First-principles data

* Hg7S2Se3Te2 [R3m, rhombohedral]: hybrid DFT (HSE06) formation energy per atom -0.26 eV per atom
* K2MgH3F [Immm, orthorhombic]: hybrid DFT (HSE06) calculated band gap 4.67 eV